Calculated properties

formula, space group, functional, G [GPa], modulus of elasticity in tension [GPa], Poisson coefficient, density ρ [g/cm3], bulk modulus [GPa], elastic anisotropy index Aᵁ
orthorhombic UOCl2, Pbam, r²SCAN+U, 17.2, 44.0, 0.28, 5.85, 30.3, 1.4
orthorhombic La4Ru2Pd, Fdd2, r²SCAN, 18.2, 48.5, 0.34, 7.73, 49.0, 0.66
Ti(CO3)2, P21/c, r²SCAN, 26.9, 64.9, 0.21, 2.67, 20.6, 7.6
hexagonal AsF5, P63/mmc, r²SCAN+rVV10, 5.9, 15.8, 0.34, 3.43, 16.0, 5.4
tetragonal Sr2NiPt3Ga4, P-4m2, r²SCAN, 20.8, 58.5, 0.40, 9.44, 101, 2.4
Mg3In2S6, P3m1, r²SCAN+rVV10, 14.6, 40.7, 0.40, 3.25, 64.7, 0.22
TiCuAu4, Pmmm, r²SCAN, 34.2, 95.5, 0.40, 15.2, 152, 3.0
orthorhombic ordered CaGa0.75Al0.25, Pmm2, r²SCAN, 26.8, 64.8, 0.21, 3.14, 33.9, 2.0